Crystal  Symmetry  Case  Functional  Remark  Result
K2Ag2SeTe  P-6m2  -  r²SCAN  -  formation enthalpy -0.78 eV per atom
MoPt3  P63/mmc  -  SevenNet-0 (machine-learned potential)  -  average volume per atom 15.6 Å³ per atom
Ir2FeNi  I-4m2  -  GGA-PBEsol  -  bulk modulus 275 GPa
Ta2Nb2Co4SiGe3  I-42m  -  HSE06  -  ρ 9.607 g/cm3; avg. NN distance rNN 2.420 Å; cell parameter a 5.624 Å; c 11.25 Å; average bond length from Si to its 4 closest atoms 2.404 Å; average bond length from Ge to its 4 closest atoms 2.446 Å
GaGeO3  P-31m  -  LDA  -  directionally averaged hole effective mass (harmonic mean) 0.853 m_0; Voigt–Reuss–Hill shear modulus 62.63 GPa; modulus of elasticity (Hill average) 162.7 GPa; C11 284.4 GPa; C12 98.85 GPa
Be2CdZnTe4  P3m1  -  AM05  doubtful: it includes the strain energy of another functional's geometry  formation enthalpy -0.30 eV per atom
Ag3AsS4 (silver tetrathioarsenate)  Pmn21  -  r²SCAN  without LO-TO splitting  top zone-centre optical mode 385 cm-1
Mg2NiN2  C2/m  +1.5% biaxial strain in the (001) plane  HSE06  doubtful  computed energy band gap 0.95 eV